DFT results

PBEsol predicts that HfZrTi2Cr2Ru2 (P-4m2, No. 115) has a volume of 15.3 Å³/atom.
SevenNet-0 (machine-learned potential) gives NbWRu2Co2 (Imm2, No. 44) a volume of 13.8 Å³/atom.
PBEsol gives Zn2NF (Fd-3m) a volume of 10.9 Å³/atom.
PBEsol gives Hf3Zr3PtSb2 (P-62m, No. 189) a volume of 21.0 Å³/atom.